We ran r2SCAN on AlBNP (space group Pmm2) (-1.2% uniaxial strain along [001]) and found that its maximum first-shell Al–neighbour separation r$_{max}$ is 1.907 Å and its mean lateral strain ε$_{lat}$ is 0.317 %.
We ran r2SCAN on GaAl$_7$N$_8$ (space group Cmmm) (-1% biaxial strain in the (001) plane) and found that its maximum first-shell Al–neighbour separation r$_{max}$ is 2.027 Å and its relative change in the (001) interplanar spacing is 0.293 %.
When Ga$_6$AlAsSb$_6$ (space group Imm2) (+0.5% uniaxial strain along [100]) is calculated with HSE06, the maximum first-shell Al–neighbour separation r$_{max}$ is 2.670 Å and the mean lateral strain ε$_{lat}$ is -0.111 %.
We ran r2SCAN on Al$_2$B$_3$N$_5$ (space group Imm2) (+1% biaxial strain in the (001) plane) and found that its maximum first-shell Al–neighbour separation r$_{max}$ is 1.875 Å and its relative change in the (001) interplanar spacing is -0.679 %.
When TaNb$_3$V$_4$Al$_4$ (space group Pmm2) (-0.5% biaxial strain in the (001) plane) is calculated with r2SCAN, the maximum first-shell Al–neighbour separation r$_{max}$ is 3.044 Å and the relative change in the (001) interplanar spacing is 0.404 %.
When Ga$_2$AlInAs$_3$Sb (space group Cm) (-1% biaxial strain in the (100) plane) is calculated with r2SCAN, the maximum first-shell Al–neighbour separation r$_{max}$ is 2.628 Å and the relative change in the (100) interplanar spacing is 0.497 %.
When GaAlInB2N5 (space group Cm) (-2.4% biaxial strain in the (001) plane) is calculated with r2SCAN, the maximum first-shell Al–neighbour separation r$_{max}$ is 1.897 Å and the relative change in the (001) interplanar spacing is 1.750 %.
We ran r2SCAN on ScAl3N4 (space group Amm2) (at 5 GPa) and found that its maximum first-shell Al–neighbour separation r$_{max}$ is 1.949 Å and its (V − V$_0$)/V$_0$ is -2.492 %.
When KHg$_2$AlS$_4$ (space group I222) (at 0.5 GPa) is calculated with r2SCAN, the maximum first-shell Al–neighbour separation r$_{max}$ is 2.266 Å and the (V − V$_0$)/V$_0$ is -2.201 %.
When Ag$_4$Al (space group Immm) (at 15 GPa) is calculated with r2SCAN, the maximum first-shell Al–neighbour separation r$_{max}$ is 2.831 Å and the (V − V$_0$)/V$_0$ is -10.01 %.
When Al$_5$P$_4$As (space group Imm2) is calculated with r2SCAN, the maximum first-shell Al–neighbour separation r$_{max}$ is 2.446 Å.
We ran r2SCAN on Al$_3$P$_2$As (space group Imm2) (-0.8% biaxial strain in the (001) plane) and found that its maximum first-shell Al–neighbour separation r$_{max}$ is 2.445 Å and its relative change in the (001) interplanar spacing is 0.769 %.
When Al5Sb3As2 (space group Cm) (+1.5% biaxial strain in the (001) plane) is calculated with HSE06, the maximum first-shell Al–neighbour separation r$_{max}$ is 2.683 Å and the relative change in the (001) interplanar spacing is -1.150 %.
We ran r2SCAN on In$_2$Al$_2$NP$_3$ (space group Amm2) and found that its maximum first-shell Al–neighbour separation r$_{max}$ is 1.943 Å.
We ran r2SCAN on Al$_3$PAs$_2$ (space group Imm2) and found that its maximum first-shell Al–neighbour separation r$_{max}$ is 2.456 Å.
We ran r2SCAN on InAl3Sb4 (space group Pmm2) (-0.8% uniaxial strain along [100]) and found that its maximum first-shell Al–neighbour separation r$_{max}$ is 2.692 Å and its mean lateral strain ε$_{lat}$ is 0.200 %.